| Formula | Symmetry | Case | Method | Mean ε_trans [%] |
|---|---|---|---|---|
| YScGaN3 | P3m1 | +1% uniaxial strain parallel to [1-100] | r2SCAN | -0.317 |
| Mn2AlGe | I4mm | +2% uniaxial strain parallel to [110] | r2SCAN | -0.414 |
| InSiTe3 | P-31m | -1.6% uniaxial strain along [1-100] | HSE06+D3 | 0.366 |
| CuPN2 | I-42d | -1.2% uniaxial strain along [001] | r2SCAN | 0.471 |
| Pb3Sn3S2Se4 | P-3m1 | +1.5% uniaxial strain along [1-100] | r2SCAN | -0.455 |
| tungstenite (WS2) | P63/mmc | +1% uniaxial strain parallel to [11-20] | r2SCAN+D3(BJ) | -0.177 |
| Ni3C | R-3c | -1% uniaxial strain along [11-20] | r2SCAN | 0.389 |
| AgZn2InO4 | I-42m | -3% uniaxial strain along [110] | r2SCAN | 1.070 |
| Ga6P2AsSb3 | P3m1 | +1.2% uniaxial strain parallel to [0001] | r2SCAN | -0.205 |
| ordered Sr0.5Ca0.5O | I41/amd | +1.5% uniaxial strain parallel to [110] | r2SCAN | -0.344 |
| ordered Mg0.5Zn0.5Se | P3m1 | -3% uniaxial strain parallel to [0001] | r2SCAN | 0.863 |
| chalcopyrite CuBSe2 | - | -1.5% uniaxial strain parallel to [110] | r2SCAN | 0.392 |